Simulation summary

16-formula-unit rock-salt MgO supercell with 1 Ge_Mg and 1 V_Mg, minimum-energy arrangement found, unstressed, SG I4/mmm, axes of the pseudocubic cell labeled a ≤ b ≤ c, single domain, T = 0 K, fixed strain by GGA-PBEsol (remark: the same calculation in r2SCAN+rVV10 missed its lab check; r2SCAN+rVV10 misses the rise in permittivity seen in real (Be,Mg)O films) => directionally averaged static relative permittivity ε_r 11.0, ε_s along a 11.7, static permittivity ε_b 11.7, static permittivity ε_c 9.68
Ti-doped t-Hf₀.₇₅Zr₀.₂₅O₂ (P42/nmc, 6.25% Ti on cation sites), zero stress, one Hf₂₃Zr₇Ti₂O₆₄ special quasirandom structure (SQS) by r²SCAN (remark: the same calculation in r2SCAN+rVV10 missed its lab check; the tetragonal cell is distorted, and is tetragonal only on average; the cell is held, and may deform if free; linear only in small fields) => ε_r^S (static, mean) 58.6, lowest principal static dielectric constant at constant strain 18.8, intermediate principal static κ at fixed strain 65.4, maximum principal static dielectric constant, strain-clamped 91.7